Calculated properties

rev-vdW-DF2//r²SCAN+rVV10 gives the reaction O-H* + LaCp3 → O-La(C5H5)2* + CpH (LaCp3 = tris(cyclopentadienyl)lanthanum) on amorphous HfO2 with 6.7 OH per nm² (1.19 nm² cell) (remark: r2SCAN+rVV10 missed its lab check on barriers; one patch of a glass that a learned potential made) a reaction barrier from the adsorbed state of 0.44 eV and a TS energy relative to separated reactants of -0.87 eV.

optB88-vdW//r²SCAN+rVV10 predicts that the reaction SiMe2(nOct)(NMe2) → C12H28NSi* + H* (by C-H scission, with the H going to the surface's N; SiMe2(nOct)(NMe2) = (dimethylamino)dimethyl(octyl)silane) on bare TiN(100) surface (slab cell with a surface area of 1.78 nm²) (remark: r2SCAN+rVV10 missed its lab check on barriers; crowded by its periodic images) has a reaction barrier from the adsorbed state of 1.27 eV and a TS energy relative to separated reactants of -0.65 eV.

ωB97M-V//r²SCAN+rVV10 gives the reaction Si-H* + MoO2(acac)2 → Si-MoO2(acac)* + Hacac (MoO2(acac)2 = bis(acetylacetonato)dioxomolybdenum) on Si(100)-(2×1), with one H on each dimer atom (2.36 nm² cell) (remark: r2SCAN+rVV10 missed its lab check on barriers) a reaction barrier from the adsorbed state of 2.40 eV and a TS energy relative to separated reactants of 1.46 eV.

optB88-vdW//r²SCAN+rVV10 gives the reaction RuCp2 → Ru(C5H5)* + C5H5* (opening one of the surface's Si-N bonds; RuCp2 = bis(cyclopentadienyl)ruthenium) on amorphous Si3N4 with 4.3 F and 4.3 NH per nm² (1.16 nm² cell) (remark: r2SCAN+rVV10 missed its lab check on barriers; a higher saddle may lie on the way; crowded by its periodic images; its edge-sharing tetrahedra may be unusually reactive; one patch of a glass that a learned potential made; the saddle covers only part of the step; the slab has a lower form) a reaction barrier from the adsorbed state of 2.71 eV and a TS energy relative to separated reactants of 1.93 eV.

rev-vdW-DF2//r²SCAN+rVV10 predicts that the reaction Ru(acac)2(CO)2 → Ru(acac)2(CO)* + CO (Ru(acac)2(CO)2 = bis(acetylacetonato)dicarbonylruthenium) on amorphous TiO<sub>2</sub> with 4.1 OH/nm² (slab cell with a surface area of 1.46 nm²) (remark: r2SCAN+rVV10 missed its lab check on barriers; a lower, reacted state exists; one patch of a glass that a learned potential made) has a reaction barrier from the adsorbed state of 1.70 eV.

HSE06-D3(BJ)//r²SCAN+rVV10 predicts that the reaction C6H6O3P* + H* → C6H6 + HO3P* at a full inhibitor layer of phenylphosphonic acid (bound by PhPO3H2 + OH* → PC6H6O3* + H2O; 3.4 per nm²) on amorphous SiO2 with 4.1 OH per nm² (1.45 nm² cell) (remark: r2SCAN+rVV10 missed its lab check on layers' densities and losses; one patch of a glass that a learned potential made; other bonds change too; the slab has a lower form) has an activation barrier of 3.48 eV, a largest barrier from a minimum on the path itself of 3.53 eV, a ΔE<sub>rxn</sub> to the adsorbed products of 0.17 eV, a ΔE<sub>rxn</sub> to the separated products of 0.69 eV and a reaction energy for desorption of the gaseous product of 0.52 eV.

rev-vdW-DF2//r²SCAN+rVV10 predicts that the reaction Ge-H* + B2H6 → Ge-B2H5* + H2 on Si0.5Ge0.5(100)-(2×1), with one H on each dimer atom (1.22 nm² cell) (remark: r2SCAN+rVV10 missed its lab check on barriers; one random arrangement of the alloy; other bonds change too) has a reaction barrier from the adsorbed state of 1.24 eV and a TS energy relative to separated reactants of 1.04 eV.

ωB97M-V//r²SCAN+rVV10 gives the reaction RuCp2 → Ru(C5H5)* + C5H5* (RuCp2 = bis(cyclopentadienyl)ruthenium) on adsorbate-free amorphous Al<sub>2</sub>O<sub>3</sub> (slab cell with a surface area of 1.11 nm²) (remark: r2SCAN+rVV10 missed its lab check on barriers; a lower path may exist; includes a rearrangement of the surface; one patch of a glass that a learned potential made) a reaction barrier from the adsorbed state of 2.87 eV.